First-principles data

| compound | symmetry | functional | PBEsol Reuss bulk modulus K$_{R}$ at 300 K [GPa] |
|---|---|---|---|
| Ru2MnSb | Fm-3m | PBEsol, Reuss's bound at 300 K | 215.8 |
| monoclinic AlNbO$_{4}$ | - | PBEsol, Reuss's bound at 300 K | 180 |
| CuZr$_{2}$S$_{4}$ | #227 | PBEsol, Reuss's bound at 300 K | 97.3 |
| Na$_{2}$Sr$_{2}$PbO$_{5}$ | #2 | PBEsol, Reuss's bound at 300 K | 70.3 |
| NaZr$_{3}$N$_{4}$ | #221 | PBEsol, Reuss's bound at 300 K | 223.1 |
| LaRhSi$_{3}$ | #107 | PBEsol, Reuss's bound at 300 K | 122 |
| NaAuSn | Pnma | PBEsol, Reuss's bound at 300 K | 44.3 |
| NaCdBi | #216 | PBEsol, Reuss's bound at 300 K | 31 |